Task: estimate the r2SCAN result for Ba2UO2Br2F4 [C2/m].
Answer: calculated band-gap energy 0.6 eV

Q: What does DD-r2SCANH give for NaScS₂ [R3̄m]?
A: The calculated band-gap energy is 3.2 eV.

Task: estimate the vdW-DF-cx result for BiMoO₄(IO₃) [P3].
Answer: calculated band-gap energy 3.0 eV

Task: estimate the HSE06 result for Y2CCl3 [C2/m].
Answer: calculated band-gap energy 0.7 eV

Q: What does DD-r2SCANH give for sodium trichloride [R3̄m]?
A: The calculated band-gap energy is 5.0 eV.

Q: What does HSE06 give for LiGaGe₂O₆ [R3]?
A: The calculated band-gap energy is 5.0 eV.

Task: estimate the r2SCAN result for Rh₄InAs₃ [Imm2].
Answer: calculated band-gap energy 0.0 eV

Task: estimate the HSE06 result for half-Heusler lithium zinc antimonide.
Answer: calculated band-gap energy 1.1 eV